Formula; Symmetry; System; Theory; Result; measured
orthorhombic K5ThF9; Cmc21; -; DFT-r2SCAN; "electronic dielectric constant 2.06; ε0 − ε∞ 5.97; optical refractive index 1.44; birefringence 0.014; reflectivity below the band gap 0.032; electronic polarizability αe 16.5 Å³ per formula unit"; K5ThF9 (phase not stated): refractive index = 1.397 (at 589 nm, least principal value)
Y2Ti2O5Se2; I4/mmm; at 600 K; DFT-r2SCAN; "κL ∥ a (within one 100 nm grain) 3.4 W/m-K; lattice thermal conductivity along the b axis within a single 100 nm grain 3.4 W/m-K; intragrain lattice thermal conductivity along c for a grain size of 100 nm 1.2 W/m-K"; -